Simulation summary

wurtzite AlN [P6<sub>3</sub>mc, #186], Si-for-Al substitution neighboring an O-for-N substitution, charge +1, spin 1/2, about Cs symmetry, nucleus: O with 3 Al at 1.82 Å, part of the defect, 2.6 Å from the atom with the most spin; HSE06 (remark: this charge is never the stable one); net p spin on the atom (in its PAW sphere) 0.092 electrons
hafnium zirconium oxide HfZrO<sub>4</sub> [Pc, #7], Ta-for-Hf substitution neighboring an Al-for-Hf substitution, polar orthorhombic phase, Hf and Zr in alternate (001) planes, charge +1, spin 1/2, about C1 symmetry, nucleus: O with 1 Al at 1.96 Å, 1 Hf at 2.05 Å and 1 Zr at 2.19 Å, 2.41 Å from the atom with the most spin; HSE06; net p spin on the atom (in its PAW sphere) 0.126 electrons
C-type Y<sub>2</sub>O<sub>3</sub>, Y-site vacancy neighboring a Zr-for-Y substitution, charge -1, spin 1/2, on the Y site with 6 O at a mean 2.28 Å and the Y site with 6 O at a mean 2.28 Å, about C1 symmetry, nucleus: O with 4 Y at 2.26 to 2.37 Å, 2.76 Å from the atom with the most spin; HSE06 (remark: this charge is never the stable one); net p spin on the atom (in its PAW sphere) 0.038 electrons
hexagonal GaN, Fe-for-Ga substitution neighboring a Ca-for-Ga substitution, charge +1, spin 5/2, about Cs symmetry, nucleus: N with 3 Ga at 1.97 Å and 1 Ca at 2.31 Å, 5.3 Å from the atom with the most spin; HSE06 (remark: the ground state is unsure); net p spin on the atom (in its PAW sphere) 0.493 electrons
monoclinic Ga<sub>2</sub>O<sub>3</sub>, interstitial H atom neighboring a Li-for-Ga substitution, charge 0, spin 1/2, on the Ga site with 4 O at a mean 1.84 Å, about C1 symmetry, nucleus: O with 3 Ga at 1.85 to 2.00 Å, 2.5 Å from the atom with the most spin; HSE06; net p spin on the atom (in its PAW sphere) 0.120 electrons
alpha-Al2O3 [R-3c], Ru on Al's site, charge -2, spin 1/2, about C1 symmetry, nucleus: O with 3 Al at 1.79 to 1.95 Å and 1 Ru at 2.14 Å, 2.14 Å from the atom with the most spin, mean of 2 alike; HSE06 (remark: this charge is never the stable one); net p spin on the atom (in its PAW sphere) 0.002 electrons
B4 ZnO, S-for-O substitution neighboring a Li-for-Zn substitution, charge 0, spin 1/2, about Cs symmetry, nucleus: O with 1 Li at 1.87 Å and 3 Zn at 1.94 to 1.95 Å, 3.19 Å from the atom with the most spin, mean of 2 alike; HSE06 (remark: this charge is never the stable one); net p spin on the atom (in its PAW sphere) 0.043 electrons
magnesium oxide MgO [Fm-3m, #225], O-site vacancy neighboring a Li-for-Mg substitution, charge 0, spin 1/2, about C4v symmetry, nucleus: O with 6 Mg at 2.09 to 2.13 Å, 2.09 Å from the atom with the most spin, mean of 4 alike; HSE06; net p spin on the atom (in its PAW sphere) 0.015 electrons
m-HfO<sub>2</sub>, interstitial Li atom neighboring a Si-for-Hf substitution, charge 0, spin 1/2, about C1 symmetry, nucleus: O with 1 Si at 1.64 Å and 2 Hf at 2.10 to 2.18 Å, 1.64 Å from the atom with the most spin; HSE06 (remark: this charge is never the stable one); net p spin on the atom (in its PAW sphere) 0.042 electrons
low quartz (SiO<sub>2</sub>), Sn-for-Si substitution neighboring a Mg-for-Si substitution, charge -1, spin 1/2, about C1 symmetry, nucleus: O with 1 Si at 1.60 Å and 1 Mg at 1.91 Å, 2.31 Å from the atom with the most spin; HSE06 (remark: HSE06, which gave the structure, may spread the hole too far); net p spin on the atom (in its PAW sphere) 0.287 electrons
monoclinic ZrO2 [P21/c], Mn on Zr's site, charge +2, spin 1/2, about C1 symmetry, nucleus: O with 3 Zr at 2.16 to 2.23 Å, 2.96 Å from the atom with the most spin; HSE06 (remark: the ground state is unsure; may be spin-contaminated); net p spin on the atom (in its PAW sphere) -0.653 electrons
β-Si3N4 [P63/m], Pd on Si's site, charge 0, spin 1, about C1 symmetry, nucleus: N with 2 Si at 1.71 to 1.72 Å and 1 Pd at 1.88 Å, 1.88 Å from the atom with the most spin; HSE06 (remark: the ground state is unsure); net p spin on the atom (in its PAW sphere) 0.211 electrons
bixbyite In<sub>2</sub>O<sub>3</sub> [Ia-3, #206], Mg-for-In substitution neighboring an Al-for-In substitution, charge 0, spin 1/2, on the In site with 6 O at a mean 2.18 Å and the In site with 6 O at a mean 2.19 Å, about C1 symmetry, nucleus: O with 1 Al at 1.93 Å, 2 In at 2.25 to 2.26 Å and 1 Mg at 2.28 Å, 2.54 Å from the atom with the most spin; HSE06 (remark: a lower, rearranged state exists); net p spin on the atom (in its PAW sphere) 0.126 electrons
zincblende BN, Mg-for-B substitution neighboring a C-for-B substitution, charge +1, spin 1/2, about Cs symmetry, nucleus: N with 4 B at 1.56 to 1.57 Å, 2.33 Å from the atom with the most spin, mean of 2 alike; HSE06; net p spin on the atom (in its PAW sphere) 0.059 electrons
Hf1 O4 Si1 [I4<sub>1</sub>/amd, #141], Si-on-Hf antisite defect neighboring a P-for-Si substitution, charge 0, spin 1/2, about C1 symmetry, nucleus: O with 1 Si at 1.59 Å and 1 Hf at 2.09 Å, 2.69 Å from the atom with the most spin; HSE06; net p spin on the atom (in its PAW sphere) 0.023 electrons
cubic diamond (C), O substitutional neighboring a Mg substitutional, charge -1, spin 1/2, about Cs symmetry, nucleus: O with 2 C at 1.42 Å and 1 Mg at 1.75 Å, part of the defect, 2.06 Å from the atom with the most spin; HSE06; net p spin on the atom (in its PAW sphere) 0.057 electrons